Calculated properties

DFT (r2SCAN) run on diffusion of the pair of substitutional As and a vacancy on Si sites along the Σ3 (111)[1-10] symmetric tilt grain boundary in diamond-cubic Si, charge 0 (remark: not checked against measurements) finished: energy barrier to migration along [1-10] = 1.17 eV, energy barrier to migration along [11-2] = 1.17 eV, minimum migration barrier over directions, relative to the bulk value = 0.03 eV, migration barrier in the easiest direction minus the bulk's, plus the segregation energy = -0.09 eV